Compound; System; Functional; Remark; Result
Ru(0001)-p(2×2)-O (θ = 1/4, hcp sites); "Co atom (in C12H9Co2O6; bonded to 5 C) of reacted dicobalt hexacarbonyl tert-butylacetylene (split into C12H9Co2O6 (on O and Ru) and H (on Ru)), coverage 0.57 × 10¹⁴ cm⁻²"; r²SCAN ΔSCF on r²SCAN+rVV10 geometries; "not checked against measurements; other products may be lower; less sure for a transition metal in a compound"; "core-level Co 2p3/2 binding-energy shift (relative to Co bonded to 5 C and Co in gaseous CCTBA, after adding the adsorbate-free surface's work function) -2.49 eV; initial-state part of the Co 2p3/2 shift (relative to Co bonded to 5 C and Co in gaseous CCTBA, after adding the adsorbate-free surface's work function) -0.41 eV; final-state (screening) part of the Co 2p3/2 shift (relative to Co bonded to 5 C and Co in gaseous CCTBA, after adding the adsorbate-free surface's work function) -2.08 eV"
clean Co(0001) surface; "surface Co atom (bonded to 9 Co, and to Ti of the adsorbate; 0.1 Å below the adsorbate-free surface's top heavy atom) beside the adsorbed product of the step TiCl4 → TiCl3* + Cl*, coverage 1.19 × 10¹⁴ cm⁻²"; RPBE ΔSCF on r²SCAN+rVV10 geometries; "its lab check passed, but had no case like this; the product may have lower forms; about the mean of a spin-split line"; Co 2p3/2 BE shift from the substrate signal 0.21 eV
CoSi2(111) (bare, Si-Co-Si termination); "surface Co atom (bonded to 7 Si, and to Mo of the adsorbate; 0.8 Å below the adsorbate-free surface's top heavy atom) beside intact adsorbed MoOCl4, coverage 0.91 × 10¹⁴ cm⁻²"; RPBE ΔSCF on r²SCAN+rVV10 geometries; "its lab check passed, but had no case like this; partly dissociated, with a bond stretched by over 18%; at best metastable, as a reacted form is lower"; Co 2p3/2 BE shift from the substrate signal -0.12 eV